DFT results

rhombohedral Cs<sub>3</sub>Sc<sub>2</sub>H<sub>9</sub> [R-3c, #167] | HSE | computed direct band gap: 4.08 eV | bandgap calculated with spin–orbit coupling (SOC): 3.86 eV
trigonal ThCu<sub>2</sub>As<sub>2</sub> [P-3m1, #164] | r²SCAN | volume: 19.8 Å³ per atom
orthorhombic PdSiSe [Pca2<sub>1</sub>, #29] | r2SCANh | computed direct band gap: 1.06 eV | crystallographic density D<sub>x</sub>: 6.68 g/cm³ | energy relative to competing phases: 152 meV/atom
rhombohedral Zr<sub>4</sub>Co<sub>7</sub>Cu [R-3m, #166] | r²SCAN | computed bandgap energy: 0.00 eV
rhombohedral magnesium sulphate (MgSO<sub>4</sub>) [R-3c, #167] | r²SCAN | crystallographic density D<sub>x</sub>: 2.76 g/cm³ | energy relative to competing phases: 25 meV/atom | cohesive energy: 4.77 eV per atom; vs experiment: MgSO4 (orthorhombic): density = 2.908 g/cm³ (calculated crystallographic density); MgSO4 (phase not stated): cohesive energy = 2708.1 kJ/mol (298.15 K, atomisation enthalpy at 298 K)
AlPdBaNaS4 [I-4, tetragonal] | HSE | computed bandgap energy: 1.90 eV
rhombohedral titanium(IV) nitride (Ti<sub>3</sub>N<sub>4</sub>) [R-3m, #166] | r²SCAN | modulus of rigidity (G): 83 GPa | elastic modulus (E): 219 GPa
hexagonal RhGaAl<sub>2</sub> [P6<sub>3</sub>/mmc, #194], (10-11) surface plane | r²SCAN | workfunction: 4.25 eV